DFT results

## monoclinic Sr2Pd2Pt (C2/c, monoclinic)
r2SCAN meta-GGA results
ΔEf: -0.69 eV/atom

## orthorhombic Sr3Pt2Sn3 (Cmcm, orthorhombic)
r2SCAN meta-GGA results
interband ε2 at 3 eV: 8.7
interband ε2 at 5 eV: 5.8